Simulation summary

DFT (PBEsol) run on MnPtF6 in No. 148 finished: net magnetic moment μ = 0.00 Bohr magnetons per atom
DFT (LDA) run on CdCoNiPb in No. 216, on the lattice of CdRhNiPb finished: net magnetic moment μ = 0.25 Bohr magnetons per atom